monoclinic SnAsN3 in P21, No. 4
functional: hybrid DFT (HSE06)
phonon thermal conductivity along a at 300 K from the BTE with HSE06 force constants: 11.05 W m⁻¹ K⁻¹
κL along b at 300 K (BTE, HSE06): 12.29 W m⁻¹ K⁻¹
c-axis lattice thermal conductivity at 300 K from the Boltzmann transport equation with HSE06: 10.08 W m⁻¹ K⁻¹
Λ at κ_cum/κL = 0.5 (HSE06 phonon BTE, 300 K): 141.5 nm
isotopically pure mean κL at 300 K (HSE06, BTE): 11.58 W m⁻¹ K⁻¹
fraction of the scattering of heat-carrying phonons arising from four-phonon (4ph) processes in an HSE06 Boltzmann transport calculation at 300 K: 13.9 %

orthorhombic Rb2Zn5As4 in Cmcm, No. 63
functional: hybrid DFT (HSE06)
calculated bandgap: 1.00 eV